DFT results

Calculations on ZrNb$_6$ (I4/mmm) with GGA-PBEsol yield a density of 8.49 g/cm³ and a states at Fermi level of 1.62 per eV per atom.

With GGA-PBEsol, we obtain for ScNi$_2$B$_2$C (I4/mmm) a phonon-limited resistivity at 300 K along the best direction of 44.01 μΩ cm, a ratio of the highest to the lowest resistivity by direction of 1.05, a phonon-limited resistivity at 77 K by Ziman's formula of 5.71 μΩ cm, a rise of the phonon-limited resistivity with temperature at 300 K of 0.406 % per K, a Drude lifetime of the electrons at 300 K of 5.4 fs and a plasma energy in PBEsol of 4.49 eV.

With r2SCAN+D4, we obtain for 1T'''-MoS$_2$ (P31m) a formation energy of -0.8 eV/atom. Measurements on MoS2 (P63/mmc) find a formation enthalpy of -276.01 kJ/mol (298 K).

With r2SCAN, of the electrons alone, at long wavelengths, we obtain for Rb$_3$TeO$_3$F$_3$ (R3) a refractive index of 1.546 and a birefringence of 0.013.

Calculations on La2CCl (R-3m) with r²SCAN yield a resistivity at 300 K of 47 μΩ cm.

Calculations on ICl (Cmcm) with r2SCAN+rVV10 yield a calculated band gap of 1.7 eV.

Calculations on CsBeBr$_3$ (R3m) with r²SCAN yield a magnetic moment of 0.0 μB/atom.

Calculations on NaIn(OH)$_4$ (P1) with r²SCAN yield a formation energy of -1.4 eV/atom.

Calculations on YThSe$_2$ (R$\bar{3}$m) with r²SCAN yield a density of 7.93 g/cm³, an energy above competing phases of 10 meV/atom, a cohesive energy of 5.64 eV/atom and a states at Fermi level of 0.59 per eV per atom.

With r²SCAN, we obtain for PdAsS (Pmn2$_1$) a share of sunlight that a flat surface absorbs of 51 %, a plasmonic quality −ε1/ε2 at 633 nm of 0.00 and a reflectance at 633 nm of 40 %.

With r²SCAN, we obtain for LiSn (Imma) an energy above competing phases of 17 meV/atom and a states at Fermi level of 0.28 per eV per atom.

With GGA-PBEsol, we obtain for BaAg$_2$SnSb (I4mm) a formation energy of -0.5 eV/atom.

Calculations on CaSc$_2$S$_4$ (Cmcm) with DD-r2SCANH yield an excess of the least direct gap over the band gap by DD-r2SCANH of 0.50 eV.

With r2SCAN+rVV10, we obtain for Sn2GeBr6 (R-3m) a calculated band gap of 1.9 eV.

With r²SCAN, we obtain for InPo (Fm$\bar{3}$m) a magnetic moment of 0.0 μB/atom.

Calculations on HfGaAlSi (I$\bar{4}$m2) with r²SCAN yield a magnetic moment of 0.0 μB/atom.

With Boltzmann equation in r2SCAN, we obtain for wurtz-stannite Li$_2$CdGeO$_4$ a mean lattice thermal conductivity at 300 K by the Boltzmann equation in r2SCAN of 7.05 W/(m K).

With DD-r2SCANH with spin-orbit coupling, we obtain for Hg$_2$Ge$_2$O$_5$ (C2) an excess of the least direct gap over the band gap by DD-r2SCANH of 0.34 eV.

Calculations on NaLi$_2$PtH$_3$ (P4/mmm) with GGA-PBEsol yield a density of 5.15 g/cm³ and a states at Fermi level of 0.08 per eV per atom.

Calculations on KSbCl$_6$ (C2/c) with r2SCAN+rVV10 yield a calculated band gap of 2.5 eV.

Calculations on Tl2CdTe2 (Cmc21) with r2SCAN+rVV10 yield a formation energy of -0.4 eV/atom.

With r2SCAN, of the electrons alone, at long wavelengths, we obtain for KAsP$_2$S$_6$ (P2$_1$) a birefringence of 0.423 and a refractive index of 2.311.

Calculations on K$_2$AsP$_2$ (Fmmm) with r2SCAN+rVV10 yield a calculated band gap of 0.8 eV.

With r²SCAN, we obtain for RbTlI$_4$ (I4mm) a volume of 48 Å³/atom.